DFT results

Calculations on CdFe2O4 (Imma) (keeping the MgFe2O4 lattice) with HSE06 yield a bulk modulus B of 276 GPa.

With PET-OMat-S (machine-learned potential), we obtain for CoPd5 (Cmmm) a bulk modulus B of 155 GPa.

Calculations on Pb2Ta2O7 (Fd-3m) (keeping the Ca2Ta2O7 lattice) with MACE-MPA-0 (machine-learned potential) yield a bulk modulus B of 229 GPa.

Calculations on Y2ScGaN4 (Fmmm) with MACE-MPA-0 (machine-learned potential) yield a bulk modulus B of 172 GPa.

With r2SCAN, we obtain for BaAu2 (Cmmm) a bulk modulus B of 51 GPa.

As measured, CO2 (Pa-3) has a bulk modulus of 6.35 GPa (150 K, adiabatic). Calculations on CO2 (R-3m) with LDA yield a bulk modulus B of 15 GPa.

With SevenNet-l3i5 (machine-learned potential), we obtain for Ga4SiC4 (P6_3mc) (keeping the Al4SiC4 lattice) a bulk modulus B of 190 GPa.

With MACE-MPA-0 (machine-learned potential), we obtain for TaNb2CN2 (P-3m1) a bulk modulus B of 336 GPa.

With PET-OMAD-S (machine-learned potential), we obtain for In4B2P3As3 (P3m1) a bulk modulus B of 69 GPa.

With MACE-MPA-0 (machine-learned potential), we obtain for BeHgPbSe4 (Aem2) a bulk modulus B of 20 GPa.

With PBEsol, we obtain for Nb4Mn4Ni4Tl3Ga (P-43m) (remark: not the ground state) a bulk modulus B of 103 GPa.

Calculations on ZrB (Pnma) with PET-MAD-S 1.6 (machine-learned potential) yield a bulk modulus B of 145 GPa.

Calculations on Ga3AlNAs3 (P3m1) with PBEsol yield a bulk modulus B of 79 GPa.

Calculations on Co2AgCu (P4mm) with EAM (force field) yield a bulk modulus B of 135 GPa.

Calculations on Mn4FeAl2O (P-3m1) with SevenNet-l3i5 (machine-learned potential) (remark: doubtful: it relaxed to a cell whose proportions differ from the given one's by over 8%) yield a bulk modulus B of 156 GPa.

With HSE06, we obtain for LaYSbBi (R3m) a bulk modulus B of 57 GPa.

With EAM (force field), we obtain for PtNi2CuCo4 (P4mm) a bulk modulus B of 172 GPa.

Calculations on La2RhCuB2N2 (P-4m2) with PET-OMat-S (machine-learned potential) yield a bulk modulus B of 148 GPa.

With PBEsol, we obtain for Mg2SnCdS4 (C2/m) a bulk modulus B of 74 GPa.

With SevenNet-0 (machine-learned potential), we obtain for Re3Fe7Ni2Pd2 (P4mm) (remark: doubtful: it relaxed to a cell whose proportions differ from the given one's by over 8%) a bulk modulus B of 204 GPa.

With PBEsol, we obtain for Ba2Ir2Al7Sn (P2/m) a bulk modulus B of 65 GPa.

With SevenNet-l3i5 (machine-learned potential), we obtain for V3Nb2 (R-3m) a bulk modulus B of 170 GPa.

Calculations on Ta5C4N (R-3m) with r2SCAN yield a bulk modulus B of 334 GPa.

Calculations on Co2Ge3 (C2/c) with PET-OMat-S (machine-learned potential) yield a bulk modulus B of 115 GPa.

With r2SCAN, we obtain for Hf2AuAl (I4/mmm) a bulk modulus B of 136 GPa.

Calculations on NiPt3Te4 (Fmmm) with SevenNet-l3i5 (machine-learned potential) yield a bulk modulus B of 74 GPa.

Calculations on Zr3Rh (Pm-3n) (keeping the Nb3Rh lattice) with PBEsol yield a bulk modulus B of 234 GPa.

Calculations on CsInTe (Cmcm) with PET-OMat-S (machine-learned potential) yield a bulk modulus B of 14 GPa.

Calculations on Fe3CuO (Pm-3m) with PBEsol yield a bulk modulus B of 201 GPa.

Calculations on ordered RhI2.5Br0.5 (Cm) with rev-vdW-DF2 yield a bulk modulus B of 20 GPa.

With MACE-MPA-0+D3(BJ) (machine-learned potential), we obtain for C16H22O8 (P-1) a bulk modulus B of 14 GPa.

With PET-OMat-S (machine-learned potential), we obtain for Ba3Ag2P4 (C2/m) a bulk modulus B of 52 GPa.